Simulation summary

When the etch step (*O)2SiF2 + H2O(g) + H2O(g) → (*O)SiF2(OH) + *OH + H2O(g) (H2O breaking the Si-O back bond, with a second H2O as the proton's relay; once the site has reacted with 1 HF) on α-cristobalite SiO2(101) with 4.9 single silanols per nm² (1.63 nm² cell) is calculated with RPBE//r2SCAN+rVV10 (remark: r2SCAN+rVV10 missed its lab check on barriers; a higher saddle may lie on the way; the saddle covers only a later part of the step; the saddle covers only part of the step), the intrinsic activation barrier (referenced to the adsorbed reactants) is 1.15 eV, the transition-state energy relative to the separated reactants is 0.56 eV, the reverse barrier from the adsorbed products is 0.56 eV and the largest forward energy span between any two states of the reaction profile, including desorption is 1.15 eV.

When the reaction SiH4(g) → SiH3* + H* (dissociative adsorption) at the two atoms of the upper terrace's last dimer (bare Si and bare Si) on otherwise H-passivated Si(001)-2×1 surface with rebonded SB steps (lateral cell area of 4.73 nm²) is calculated with HSE06-D3(BJ)//r2SCAN+rVV10 with a CCSD(T) cluster correction (remark: r2SCAN+rVV10 missed its lab check on barriers), the transition-state energy relative to the adsorbed state is 0.48 eV, the transition-state energy relative to the separated reactants is 0.20 eV, the reverse activation barrier E$_a$(rev) is 2.37 eV and the overall activation energy, largest rise from any state to a later one is 0.48 eV.